HSE06 ΔSCF on r2SCAN+rVV10 geometries run on dried amorphous SiO2, with strained, exposed Si and 1.4 free OH per nm², Si atom (bonded to 2 H and 2 N) of intact adsorbed SiH2(NHtBu)2, coverage 0.69 per nm² (remark: not checked against measurements; one small patch, and a learned potential made the glass; the surface is metastable, as it has a lower form) finished: core-level Si 2p3/2 binding-energy shift (relative to Si bonded to 2 H and 2 N in gaseous SiH2(NHtBu)2) = 1.57 eV